Computed values

ordered Ga0.25Al0.75As0.25Sb0.75 (space group P3m1), +2.4% axial strain along [0001] at fixed cross-section
functional: r²SCAN
frequency of the lowest Γ-point optical mode (negative values denote imaginary frequencies): 45.80 cm⁻¹

CaSeSnTe (space group Pmm2)
functional: SevenNet-0 (machine-learned potential)
frequency of the lowest Γ-point optical mode (negative values denote imaginary frequencies): 28.25 cm⁻¹

1T-PtSe2 (space group P-3m1), +2.25% shear strain between [11-20] and [0001]
functional: optB88-vdW
frequency of the lowest Γ-point optical mode (negative values denote imaginary frequencies): 161.2 cm⁻¹

Ni2Ti (space group Cmcm), uniaxial strain ∥ [010]: -1%
functional: r²SCAN
frequency of the lowest Γ-point optical mode (negative values denote imaginary frequencies): 120.8 cm⁻¹

Al2Co3Ti (space group P4/mmm)
functional: PET-OMat-S (machine-learned potential)
frequency of the lowest Γ-point optical mode (negative values denote imaginary frequencies): 145.2 cm⁻¹

Au2Ga2ScY (space group P-3m1)
functional: PBEsol
frequency of the lowest Γ-point optical mode (negative values denote imaginary frequencies): 31.69 cm⁻¹

3R-GaSe
functional: BEEF-vdW
remark: doubtful: the differences between the cells may be largely numerical noise or rounding
frequency of the lowest Γ-point optical mode (negative values denote imaginary frequencies): 38.26 cm⁻¹

CrMn2Ta2Ti (space group C2/m)
functional: r²SCAN
remark: doubtful
frequency of the lowest Γ-point optical mode (negative values denote imaginary frequencies): 130.1 cm⁻¹

Sb2GaN2As (space group P3m1)
functional: r²SCAN
frequency of the lowest Γ-point optical mode (negative values denote imaginary frequencies): 71.44 cm⁻¹

V3Cu (space group Cmmm), at 20 GPa
functional: LDA
frequency of the lowest Γ-point optical mode (negative values denote imaginary frequencies): 108.5 cm⁻¹

Ru7Ti (space group Cmm2)
functional: PBEsol
frequency of the lowest Γ-point optical mode (negative values denote imaginary frequencies): 122.9 cm⁻¹
λ_ep: 0.693
mean free path of electrons at 300 K: 3.565 nm

ordered In0.4Ga0.6P (space group R3m)
functional: PET-OMAD-S (machine-learned potential)
frequency of the lowest Γ-point optical mode (negative values denote imaginary frequencies): 41.78 cm⁻¹
isotropic average of the lattice thermal conductivity tensor at 300 K: 27.02 W/(m·K)
lattice thermal conductivity perpendicular to the c axis at 300 K: 31.19 W/(m·K)
κ_l,avg (300 K, no isotope scattering): 27.79 W/(m·K)

AlBeInSe3Te (space group P1), at 1.5 GPa
functional: PBEsol
frequency of the lowest Γ-point optical mode (negative values denote imaginary frequencies): 65.26 cm⁻¹

BrH2La (space group R-3m)
functional: HSE06+D3
frequency of the lowest Γ-point optical mode (negative values denote imaginary frequencies): 40.53 cm⁻¹

ordered InAl0.5Ga0.5NSb (space group Pm)
functional: HSE06
frequency of the lowest Γ-point optical mode (negative values denote imaginary frequencies): 33.36 cm⁻¹

rutile O2V, uniaxial strain ∥ [110]: +2%
functional: HSE12s
frequency of the lowest Γ-point optical mode (negative values denote imaginary frequencies): -359.0 cm⁻¹